{"formula": "MgCdHg3Te5", "sg": "Imm2", "case": "(010) surface, 9.2 Å film", "xc": "r2SCAN", "surface energy per unit area [J m⁻²]": 0.21}